Calculated properties

* substitutional yttrium at the Hf site in the 180° polarization domain wall lying on (010) in Pca2_1 HfO2, tetragonal pattern kept, polar layers in register, -2% biaxial strain transverse to the polar axis, charge -1, defect at (0, 0, 0) (non-polar parent cell), 1 defect per 52 Å² of wall: HSE06 on r²SCAN+rVV10 geometries (remark: not checked against measurements; uncorrected for its images' field, which can attract the wall) absolute value of the defect energy difference between the two domains 0.001 eV
* a single W adatom on Mo(110) under 3% of biaxial compression: RPBE (remark: not checked against measurements) lowest-barrier direction's hop activation energy 0.668 eV
* gaseous BH3(NHMe2), name: (dimethylamine)trihydridoboron: binary-encounter-Bethe (BEB) theory on G0W0 levels//ωB97X-D3(BJ) (remark: not checked against measurements) electron energy at which the ionization cross section peaks 72 eV
* Si(OH)3-Si(SiH3)2GeH3 as a SiGe cluster model, Si-Si bond oxidized by CH3CO3H(aq), stepwise oxidation mechanism, 3 additional explicit waters, etchant concentration 1 mol/L: PBE0-D3(BJ)/SMD//B3LYP-D4 (remark: this method missed its lab check) G(reactant complex) − G(separated reactants) at 25 °C 5.6 kJ mol⁻¹, ΔG‡(TS1) vs. separated reactants (Si–O formation + H transfer, 25 °C) 68.7 kJ mol⁻¹, free energy of intermediate 1 (adduct) at 25 °C with respect to the separated reactants 56.7 kJ mol⁻¹, free energy of intermediate 2 (an adduct) with respect to the isolated reactants at 25 °C 42.7 kJ mol⁻¹, Gibbs free energy of TS3 relative to separated reactants, Si-O formation with Si-Si and O-O cleavage and H transfer, at 25 °C 55.0 kJ mol⁻¹, Gibbs free energy of the product complex relative to the separated reactants at 25 °C -484.8 kJ mol⁻¹
* substitutional S at an Al site of the coincidence interface joining Al-terminated θ-phase CuAl2(001) to N-terminated WC-structured TaN(0001), one solute per 1.08 nm² of interface, lattice-matched at 3:15 surface cells with a 15° twist, mismatch strain of 0.1% and -3.7% taken up by TaN: DFT-PBEsol (remark: not checked against measurements; an idealized interface, with no sites tried inside the TaN; the solute relaxes over 1 Å off that site) E_seg,min (from a substitutional site in bulk CuAl2, negative if bound) -1.11 eV
* 7-cation-layer free-standing (100) slab of NaCl-type MgO (Fm-3m), 3×3 cell with bare faces: 1 Be substituted for Mg, 79 Å² cell, dopant layer = 2nd cation layer from the surface: PBEsol on r²SCAN+rVV10 geometries (remark: the same calculation in r2SCAN+rVV10 missed its lab check) Be segregation energy relative to the film centre, negative when favourable -0.051 eV per Be
* bare monoclinic HfO2(-111), one impact of a neutral 50 eV Ar atom, incident at 30° from the normal, on a line that passes 0.55 Å from Hf 1.2 Å below the top and 1.68 Å from O 0.6 Å below the top, slab at 0 K, at the moment of the greatest force on the projectile: DFT (r2SCAN) (remark: not checked against measurements; one trajectory, not a mean) potential energy with respect to the substrate at rest and the projectile at infinite separation 37.02 eV
* O vacancy near the amorphous HfO2/amorphous Al2O3 interface, 1.9 Å deep in the a-HfO2 layer measured from interface 1, bonded to 3 Hf: TASK (remark: one site in one model; the same calculation in HSE06 missed its lab check) U_eff = E(q+1) + E(q−1) − 2E(q) at q = 0 0.13 eV, U_eff = E(q+1) + E(q−1) − 2E(q) at q = -1 0.36 eV
* amorphous SiO2 with an areal OH density of 4.1 groups/nm², reaction O-H* + O-NbCl4* → (O)2NbCl3* + HCl (later ligand exchange; following O-H* + NbCl5 → O-NbCl4* + HCl; the grafted Nb is bonded to one O and one OH of the surface), 1.45 nm² simulation cell: ωB97M-V//r²SCAN+rVV10 with a CCSD(T) cluster correction (remark: not checked against measurements; one patch of a glass that a learned potential made) reaction energy ΔEr to the isolated products 0.76 eV, reaction energy, final state = products on the surface before desorption 0.41 eV, E_des (product) 0.35 eV
* solid Ga2(NEt2)2(tBu)2Cl2, molecular crystal, space group P-1, Z = 1 in the primitive cell: rev-vdW-DF2 (remark: this method missed its lab check on differences between like compounds; melting and decomposition are ignored; this method overstates metal-organics' vapor pressures, on average over tenfold; a very soft mode may overstate the entropy and pressure; this functional's sublimation energies depend on the pseudopotentials) base-10 logarithm of the vapor pressure in Pa at 150 °C 0.5
* decomposition of Al(CH3)2Cl* to Al(CH3)Cl* + CH3* on Al-terminated RuAl(100) with an overlayer of 14.9 Al atoms nm⁻², periodic surface cell of 1.07 square nanometres: harmonic transition-state theory on rev-vdW-DF2 (remark: this method missed its lab check on clean surfaces' barriers; the barrier may be too high, as the path starts above the reactants' lowest state; the layer is metastable; no saddle was found on the path; may be too fast, as any rise to the separated fragments isn't counted) base-10 logarithm of the forward reaction rate constant in s⁻¹ at 200 °C 9.6, base-10 logarithm of the forward reaction rate constant in s⁻¹ at 300 °C 10.3, base-10 logarithm of the forward reaction rate constant in s⁻¹ at 400 °C 10.7, log10 of the fraction of gas-phase collisions with the surface that lead to reaction at 300 °C 0.0
* InAlP2 (space group P-4m2), I on P's site, in the growth that favours it most, with chemical potentials relative to the elements of -1.06 eV for I and -0.73 eV for P: r²SCAN with HSE06 band edges (remark: not checked against measurements) defect formation energy ΔHD,q (q = +2, EF = EV) -0.09 eV, defect formation energy ΔHD,q (q = 0, EF = EV) 3.51 eV, defect formation energy ΔHD,q (q = -2, EF = EV) 8.74 eV, ΔHf (EF = E_VBM + Eg/2) 2.18 eV
* amorphous Ga-Zn oxide (Ga:Zn = 2:1), O atom (neighbours Ga at 1.85 Å (which has 4 O), Zn at 1.87 Å (4 O), Zn at 1.95 Å (4 O); 3.83 Å from the defect) at an O vacancy with one H 4.1 Å away (charge -1; as H on metal; the missing O was bonded to 2 Ga and 1 Zn; the metals nearest to the vacant site are Zn at 1.3 Å, Ga at 1.4 Å, Ga at 2.5 Å, Ga at 3.3 Å and Ga at 3.7 Å): r²SCAN ΔSCF (remark: not checked against measurements; a learned potential made the glass; metals trap two of the electrons; includes a lasting rearrangement of the glass; without the cell's charged background, about 0.2 eV higher per unit of positive charge) oxygen 1s core-level binding energy minus its mean value in the film without defects -0.86 eV
* initially unpassivated InP(110) with iodine adsorbed to an areal density of 4.1 atoms/nm², removal of one surface atom as InI(g), in-plane supercell area: 1.47 nm2: HSE06//r²SCAN+rVV10 (remark: not checked against measurements; a rebuilt layer, which a real surface needn't reach; an upper bound) removal energy at the easiest site found, with any ligands taken from the surface 2.89 eV
* isolated Zr adatom at the A step of stepped Ti(0001) (square microfacet): DFT-PBEsol nearest-neighbour distance to Ti at the foot of the step 2.66 angstrom, Hirshfeld spin moment, absolute value, at the step's foot 0.01 μ_B
* SiO2/Si(110), O atom (bonded to 1 B at 1.36 Å and 1 Si at 1.62 Å with an angle of 130°; bonded to the added B; 5.2 Å into the amorphous SiO2 from the interface) at a Si dangling bond (backed by three O) with B in place of the Si (charge 0; 4.1 Å into the amorphous SiO2 from the interface) in a stack: r²SCAN ΔSCF on HSE06 geometries (remark: atoms' shifts narrowly missed their lab check; one small model of the interface) O 1s core-electron binding energy shift (ΔCEBE), zeroed at the interior average of the amorphous SiO2 film without the defect 0.12 eV
* the aqueous conversion of [Ba(C2H4O7P2)(H2O)4]²⁻ (distorted capped trigonal prismatic, singlet, ligand bound by 3 phosphoryl O, protonated at alcohol O) to [Ba(C2H4O7P2)(H2O)6]²⁻ (dodecahedral, singlet, ligand bound by 2 phosphoryl O, protonated at alcohol O), balanced by liquid water; ligand, in any protonation state: 1-hydroxyethane-1,1-diphosphonate: LC-ωPBE-D3(BJ)/SMD//B3LYP-D4 with no outer waters (remark: not checked against measurements) ΔG°(25 °C) 18.1 kJ mol⁻¹
* ZnS (space group P6_3mc, No. 186), cleavage on the (10-10) plane, wurtzite-type, cleavage plane between layers spaced 2.20 Å apart, exposing zinc and sulfur on each face: DFT (r2SCAN) rigid-body separation energy E_sep at a crack opening of 1.4 Å 1.352 J m⁻², rigid-body separation energy E_sep at a crack opening of 1.9 Å 1.558 J m⁻², rigid-body separation energy E_sep at a crack opening of 2.6 Å 1.685 J m⁻², rigid-body separation energy E_sep at a crack opening of 3.6 Å 1.742 J m⁻², rigid separation energy in the large-separation limit 1.765 J m⁻²
* the gas-phase protolysis WF5I + HI → WF4I2 + HF: CCSD(T)//ωB97X-D3(BJ) (remark: the same calculation in ωB97M-V missed its lab check on transition metals' reaction enthalpies) ΔH_rxn at 298 K 32.5 kJ mol⁻¹
* reaction Si3H8* → SiH3SiH2* + SiH3* on Si-terminated NbSi2(10-12) precovered with 7.8 CH3O per nm², periodic surface cell of 1.53 square nanometres: harmonic transition-state theory on RPBE//rev-vdW-DF2 (remark: the surface itself rearranges; an adsorbed state may be short-lived; the layer rearranges into a higher form than its reference, and a lower one may exist; only an estimate, as no saddle converged) log10 kb (s⁻¹ per site, unit coverages) at 300 °C 13.1
* α-AlF3(11-20), reaction Al(C2H5)2* + F* → Al vacancy + AlF(C2H5)2(g) at a top Al atom (originally bonded to 5 F), 1.39 nm² cell: r²SCAN+rVV10 (remark: not checked against measurements; a state may be metastable) desorption energy of the etching product 2.93 eV
* hydroxylated MgO(111), with 13.1 bridging OH per nm², reaction O-H* + SiH3(NiPr2) → O-SiH3* + HNiPr2 (first ligand exchange), computational cell spanning 0.91 nm^2: transition-state theory on HSE06-D3(BJ)//r²SCAN+rVV10 (remark: r2SCAN+rVV10 missed its lab check on barriers; a higher saddle may lie on the way; a lower path may exist) log10 k for the surface reaction of the adsorbed reactant (k in s⁻¹, 100 °C) 2.2, log10 k for the surface reaction of the adsorbed reactant (k in s⁻¹, 200 °C) 4.1, log10 k for the surface reaction of the adsorbed reactant (k in s⁻¹, 300 °C) 5.3, log10 k for the surface reaction of the adsorbed reactant (k in s⁻¹, 400 °C) 6.2
* B-Nb2O5, Gd incorporated on the Nb sublattice: hybrid DFT (HSE06) displacement of Gd from the lattice site in charge state 0 0.06 angstrom
* hydroxylated (0001) surface of hexagonal La2O3 with 10.0 OH groups per square nanometer, band of the O-H stretch of weakly hydrogen-bonded OH bonded to three La (the lower in wavenumber of 2 such; one mode per cell) at the reacting site before the step O-H* + MoO2Cl2 → O-MoO2Cl* + HCl, slab model with a cell area of 1.2 nm²: r²SCAN+rVV10 (remark: not checked against measurements; one of several forms of this termination) per-cell infrared absorption intensity for light polarized normal to the surface 6.2 km/mol